First-principles data

We ran r2SCAN+rVV10 on one He atom in GeO2 with an amorphous structure (at one cell's bottleneck, in a ring of 7 Ge and 7 O atoms, centred 2.27 Å from the nearest atom of the undisturbed glass, closest contact He to O 2.55 Å, at the transition state) (remark: a learned potential made the glass) and found that its highest harmonic frequency from the guest-only partial Hessian is 310 cm-1 and its guest harm. vib. freq. (2nd highest, glass fixed) is 200 cm-1. When one HF molecule in amorphous As2Se3 (at one cell's lowest site, centred 2.83 Å from the nearest atom of the undisturbed glass, closest contact H to Se 2.12 Å, at rest) is calculated with r2SCAN+rVV10 (remark: a learned potential made the glass), the highest harmonic frequency from the guest-only partial Hessian is 3160 cm-1, the guest harm. vib. freq. (2nd highest, glass fixed) is 650 cm-1, the 3rd highest harmonic frequency from the guest-only partial Hessian is 600 cm-1, the guest harm. vib. freq. (4th highest, glass fixed) is 220 cm-1, the guest harm. vib. freq. (5th highest, glass fixed) is 100 cm-1 and the guest harm. vib. freq. (6th highest, glass fixed) is 90 cm-1. We ran r2SCAN+rVV10 on one H2O molecule in GeS2 with an amorphous structure (static geometry at the minimum-energy site of one simulation cell, centre 1.95 Å from the closest atom of the guest-free glass, closest contact O···Ge = 1.94 Å) (remark: a learned potential made the glass; bonds of the glass change) and found that its highest harmonic frequency from the guest-only partial Hessian is 2910 cm-1, its guest harm. vib. freq. (2nd highest, glass fixed) is 2750 cm-1, its 3rd highest harmonic frequency from the guest-only partial Hessian is 1480 cm-1, its guest harm. vib. freq. (4th highest, glass fixed) is 980 cm-1, its guest harm. vib. freq. (5th highest, glass fixed) is 880 cm-1 and its guest harm. vib. freq. (6th highest, glass fixed) is 610 cm-1. We ran r2SCAN+rVV10 on one CH4 molecule in GeSe2 with an amorphous structure (static geometry at the minimum-energy site of one simulation cell, centre 3.27 Å from the closest atom of the guest-free glass, closest contact H···Se = 2.88 Å) (remark: a learned potential made the glass) and found that its highest harmonic frequency from the guest-only partial Hessian is 3130 cm-1, its guest harm. vib. freq. (2nd highest, glass fixed) is 3120 cm-1, its 3rd highest harmonic frequency from the guest-only partial Hessian is 3110 cm-1, its guest harm. vib. freq. (4th highest, glass fixed) is 2990 cm-1, its guest harm. vib. freq. (5th highest, glass fixed) is 1530 cm-1 and its guest harm. vib. freq. (6th highest, glass fixed) is 1530 cm-1. We ran r2SCAN+rVV10 on one Ar atom in AlN with an amorphous structure (at one cell's bottleneck, in a ring of 6 Al and 6 N atoms, centred 1.68 Å from the nearest atom of the undisturbed glass, closest contact Ar to N 2.36 Å, at the transition state) (remark: a learned potential made the glass; bonds of the glass change; a lower path may be missing) and found that its highest harmonic frequency from the guest-only partial Hessian is 370 cm-1 and its guest harm. vib. freq. (2nd highest, glass fixed) is 280 cm-1. When one H2 molecule in ZrSiO4 with an amorphous structure (static geometry at the minimum-energy site of one simulation cell, centre 2.33 Å from the closest atom of the guest-free glass, closest contact H···O = 2.07 Å) is calculated with r2SCAN+rVV10 (remark: a learned potential made the glass), the highest harmonic frequency from the guest-only partial Hessian is 4230 cm-1, the guest harm. vib. freq. (2nd highest, glass fixed) is 650 cm-1, the 3rd highest harmonic frequency from the guest-only partial Hessian is 580 cm-1, the guest harm. vib. freq. (4th highest, glass fixed) is 390 cm-1, the guest harm. vib. freq. (5th highest, glass fixed) is 320 cm-1 and the guest harm. vib. freq. (6th highest, glass fixed) is 170 cm-1. We ran r2SCAN+rVV10 on one Kr atom in Al3O3N with an amorphous structure (static geometry at the minimum-energy site of one simulation cell, centre 2.1 Å from the closest atom of the guest-free glass, closest contact Kr···Al = 2.51 Å) (remark: a learned potential made the glass; bonds of the glass change) and found that its highest harmonic frequency from the guest-only partial Hessian is 230 cm-1, its guest harm. vib. freq. (2nd highest, glass fixed) is 180 cm-1 and its 3rd highest harmonic frequency from the guest-only partial Hessian is 90 cm-1. We ran r2SCAN+rVV10 on one H2O molecule in LaAlO3 with an amorphous structure (static geometry at the minimum-energy site of one simulation cell, centre 2.41 Å from the closest atom of the guest-free glass, closest contact H···O = 1.53 Å) (remark: a learned potential made the glass; for the intact gas, which may also react with the glass) and found that its guest harm. vib. freq. (7th highest, glass fixed) is 320 cm-1, its guest harm. vib. freq. (8th highest, glass fixed) is 290 cm-1 and its guest harm. vib. freq. (9th highest, glass fixed) is 210 cm-1. We ran r2SCAN+rVV10 on one He atom in amorphous MgSiO3 (at one cell's bottleneck, in a ring of 2 Mg, 3 Si and 5 O atoms, centred 1.75 Å from the nearest atom of the undisturbed glass, closest contact He to O 2.10 Å, at the transition state) (remark: a learned potential made the glass) and found that its highest harmonic frequency from the guest-only partial Hessian is 710 cm-1 and its guest harm. vib. freq. (2nd highest, glass fixed) is 510 cm-1. When one Ne atom in MgAl2O4 with an amorphous structure (at one cell's bottleneck, in a ring of 5 Al, 1 Mg and 6 O atoms, centred 1.8 Å from the nearest atom of the undisturbed glass, closest contact Ne to Mg 2.08 Å, at the transition state) is calculated with r2SCAN+rVV10 (remark: a learned potential made the glass), the highest harmonic frequency from the guest-only partial Hessian is 420 cm-1 and the guest harm. vib. freq. (2nd highest, glass fixed) is 310 cm-1. We ran r2SCAN+rVV10 on one HCl molecule in standard-density a-SiO2 network prepared by the bond-switch technique (at one cell's bottleneck, in a ring of 7 Si and 7 O atoms, centred 2.13 Å from the nearest atom of the undisturbed glass, closest contact H to O 1.65 Å, at the transition state) (remark: the glass is a bond-switching model) and found that its highest harmonic frequency from the guest-only partial Hessian is 2550 cm-1, its guest harm. vib. freq. (2nd highest, glass fixed) is 710 cm-1, its 3rd highest harmonic frequency from the guest-only partial Hessian is 460 cm-1, its guest harm. vib. freq. (4th highest, glass fixed) is 290 cm-1 and its guest harm. vib. freq. (5th highest, glass fixed) is 220 cm-1. We ran r2SCAN+rVV10 on one CO2 molecule in amorphous Si36O75H6 cell representing SiO2 with one OH per six silicon atoms (at one cell's bottleneck, in a ring of 11 Si and 11 O atoms, centred 1.91 Å from the nearest atom of the undisturbed glass, closest contact O to H 2.18 Å, at the transition state) (remark: the glass is a bond-switching model) and found that its guest harm. vib. freq. (7th highest, glass fixed) is 200 cm-1 and its guest harm. vib. freq. (8th highest, glass fixed) is 140 cm-1. We ran r2SCAN+rVV10 on one Ne atom in TiSi2O6 with an amorphous structure (static geometry at the minimum-energy site of one simulation cell, centre 3.12 Å from the closest atom of the guest-free glass, closest contact Ne···O = 3.12 Å) (remark: a learned potential made the glass) and found that its highest harmonic frequency from the guest-only partial Hessian is 60 cm-1 and its guest harm. vib. freq. (2nd highest, glass fixed) is 50 cm-1. When one Ar atom in Y2Si2O7 with an amorphous structure (static geometry at the minimum-energy site of one simulation cell, centre 2.56 Å from the closest atom of the guest-free glass, closest contact Ar···O = 2.74 Å) is calculated with r2SCAN+rVV10 (remark: a learned potential made the glass), the highest harmonic frequency from the guest-only partial Hessian is 180 cm-1, the guest harm. vib. freq. (2nd highest, glass fixed) is 150 cm-1 and the 3rd highest harmonic frequency from the guest-only partial Hessian is 80 cm-1. We ran r2SCAN+rVV10 on one NH3 molecule in amorphous SiOₓ with x = 1.75 (modelled as Si40O70) (at one cell's lowest site, centred 2.69 Å from the nearest atom of the undisturbed glass, closest contact N to Si 2.46 Å, at rest) (remark: the glass is a bond-switching model) and found that its highest harmonic frequency from the guest-only partial Hessian is 3550 cm-1, its guest harm. vib. freq. (2nd highest, glass fixed) is 3530 cm-1, its 3rd highest harmonic frequency from the guest-only partial Hessian is 3410 cm-1, its guest harm. vib. freq. (4th highest, glass fixed) is 1640 cm-1, its guest harm. vib. freq. (5th highest, glass fixed) is 1630 cm-1 and its guest harm. vib. freq. (6th highest, glass fixed) is 1160 cm-1.